Computed values

According to r2SCAN meta-GGA, In₃AuAs₂Te₂ [P-4m2] (+6.75% shear strain between [110] and [001]) has a mean nearest-neighbour distance of 2.673 Å, a shortest bond length from As to its first coordination sphere of 2.649 Å and a longest As–neighbour distance in the first coordination sphere of 2.687 Å.